Computed values

At the HSE06 level, interstitial N in alpha-Al2O3 in R-3c (charge -3) shows a distance between N and its 2 nearest Al neighbours of 1.84 angstrom, a N–Al bond-stretching force constant (2 nearest Al neighbours) of 11.0 eV/Å², a separation between nitrogen and its 3rd closest neighbouring aluminum atom of 1.88 angstrom, a k_stretch(N–Al) for the 3rd nearest Al of 9.0 eV/Å², a N–Al distance (4th nearest Al atom) of 1.93 angstrom and a bond-stretching force constant k between N and its 4th closest Al atom of 5.5 eV/Å².